Within r²SCAN, SnIrCa (space group P-62m, hexagonal) is found to have a plasma frequency of 3.09 eV, a rms Fermi velocity of 4.03 ×10⁵ m/s, a resistivity times mean free path of 23.9 ×10⁻¹⁶ Ω m², a lowest plasma frequency of 2.35 eV, a highest plasma frequency of 3.40 eV and a resistivity times mean free path along best axis of 22.2 ×10⁻¹⁶ Ω m².